1. RuAgF5 [C2/c]: DFT-r2SCAN mean spins with what they induce (Ru) 2 μB
2. AgVF5 [C2/c]: r²SCAN+U mean spins with what they induce (V) 1 μB